r2SCAN+rVV10 run on Al(110) with an AlF3(10-14) overlayer (remark: this method missed its lab check) finished: total (electronic + ionic) out-of-plane dielectric constant of the film = 4.99
r2SCAN+rVV10 run on NiSi2(111) with a BaF2(111) overlayer (remark: this method missed its lab check) finished: total (electronic + ionic) out-of-plane dielectric constant of the film = 7.41
r2SCAN+rVV10 run on Pm-3m LaAlO3(110) on Fm-3m TiN(100) (remark: this method missed its lab check) finished: total (electronic + ionic) out-of-plane dielectric constant of the film = 29.7
r2SCAN+rVV10 run on Ni(111) with a trigonal La2O3(0001) overlayer (remark: this method missed its lab check) finished: total (electronic + ionic) out-of-plane dielectric constant of the film = 25.2
r2SCAN+rVV10 run on Pnma YF3(010) on P42/mnm IrO2(100) (remark: this method missed its lab check) finished: total (electronic + ionic) out-of-plane dielectric constant of the film = 8.95
r2SCAN+rVV10 run on Ni(111) with a hexagonal BN(0001) overlayer (remark: this method missed its lab check) finished: total (electronic + ionic) out-of-plane dielectric constant of the film = 3.27
r2SCAN+rVV10 run on body-centered cubic W(110) with a MgAl2O4(110) overlayer (remark: this method missed its lab check) finished: total (electronic + ionic) out-of-plane dielectric constant of the film = 7.92
r2SCAN+rVV10 run on Nb(110) with a MgAl2O4(110) overlayer (remark: this method missed its lab check) finished: total (electronic + ionic) out-of-plane dielectric constant of the film = 7.92
r2SCAN+rVV10 run on Nb(100) with a monoclinic ZrO2(11-1) overlayer (remark: this method missed its lab check) finished: total (electronic + ionic) out-of-plane dielectric constant of the film = 19.4
r2SCAN+rVV10 run on WC(11-20) with a trigonal SiO2(10-10) overlayer (remark: this method missed its lab check) finished: total (electronic + ionic) out-of-plane dielectric constant of the film = 4.60
r2SCAN+rVV10 run on SrRuO3(100) with an YScO3(001) overlayer (remark: this method missed its lab check) finished: total (electronic + ionic) out-of-plane dielectric constant of the film = 23.8
r2SCAN+rVV10 run on Ru(0001) with a MgF2(101) overlayer (remark: this method missed its lab check) finished: total (electronic + ionic) out-of-plane dielectric constant of the film = 4.80
r2SCAN+rVV10 run on TaC(100) with a Zr3GeO8(001) overlayer (remark: this method missed its lab check) finished: total (electronic + ionic) out-of-plane dielectric constant of the film = 15.7
r2SCAN+rVV10 run on WC(10-10) with a SrHfO3(010) overlayer (remark: this method missed its lab check) finished: total (electronic + ionic) out-of-plane dielectric constant of the film = 28.5
r2SCAN+rVV10 run on P42/nmc ZrO2(001) on Im-3m Ta(100) (remark: this method missed its lab check) finished: total (electronic + ionic) out-of-plane dielectric constant of the film = 17.6
r2SCAN+rVV10 run on Si(111) with a CaF2 overlayer (remark: not checked against measurements) finished: total (electronic + ionic) out-of-plane dielectric constant of the film = 6.85
r2SCAN+rVV10 run on FeCo(110) with a zinc-blende BN(110) overlayer (remark: this method missed its lab check) finished: total (electronic + ionic) out-of-plane dielectric constant of the film = 7.14
r2SCAN+rVV10 run on TiC(100) with a MgF2(100) overlayer (remark: this method missed its lab check) finished: total (electronic + ionic) out-of-plane dielectric constant of the film = 5.37
r2SCAN+rVV10 run on Au(111) with a trigonal GeO2(10-10) overlayer (remark: this method missed its lab check) finished: total (electronic + ionic) out-of-plane dielectric constant of the film = 6.44
r2SCAN+rVV10 run on RuAl(100) with a MgO(100) overlayer (remark: this method missed its lab check) finished: total (electronic + ionic) out-of-plane dielectric constant of the film = 9.85
r2SCAN+rVV10 run on P-3m1 La2O3(0001) on P63/mmc Ti(0001) (remark: this method missed its lab check) finished: total (electronic + ionic) out-of-plane dielectric constant of the film = 25.2
r2SCAN+rVV10 run on Nb(110) with a CaZrO3(001) overlayer (remark: this method missed its lab check) finished: total (electronic + ionic) out-of-plane dielectric constant of the film = 28.5
r2SCAN+rVV10 run on Nb(110) with a cubic LaAlO3(110) overlayer (remark: this method missed its lab check) finished: total (electronic + ionic) out-of-plane dielectric constant of the film = 29.7
r2SCAN+rVV10 run on TaC(100) with a t-ZrO2(001) overlayer (remark: this method missed its lab check) finished: total (electronic + ionic) out-of-plane dielectric constant of the film = 18.5
r2SCAN+rVV10 run on Fm-3m HfO2(111), distorted by relaxation, on Fm-3m Ir(111) (remark: it rests on a soft mode; this method missed its lab check) finished: total (electronic + ionic) out-of-plane dielectric constant of the film = 37.6
r2SCAN+rVV10 run on Ni(111) with a HfSiO4(101) overlayer (remark: this method missed its lab check) finished: total (electronic + ionic) out-of-plane dielectric constant of the film = 11.6
r2SCAN+rVV10 run on Pmc21 AlGaN2(100) on P4/mmm TiAl(101) (remark: this method missed its lab check) finished: total (electronic + ionic) out-of-plane dielectric constant of the film = 8.76
r2SCAN+rVV10 run on RuO2(110) with a BiOCl(001) overlayer (remark: this method missed its lab check) finished: total (electronic + ionic) out-of-plane dielectric constant of the film = 11.8
r2SCAN+rVV10 run on Fm-3m CaF2(110) on Im-3m Ta(110) (remark: this method missed its lab check) finished: total (electronic + ionic) out-of-plane dielectric constant of the film = 6.98
r2SCAN+rVV10 run on Mo2N(001) with a SrF2(110) overlayer (remark: this method missed its lab check) finished: total (electronic + ionic) out-of-plane dielectric constant of the film = 6.41
r2SCAN+rVV10 run on Mo2N(101) with a CaF2(111) overlayer (remark: this method missed its lab check) finished: total (electronic + ionic) out-of-plane dielectric constant of the film = 6.96
r2SCAN+rVV10 run on NiSi2(110) with a HfSiO4(101) overlayer (remark: this method missed its lab check) finished: total (electronic + ionic) out-of-plane dielectric constant of the film = 11.5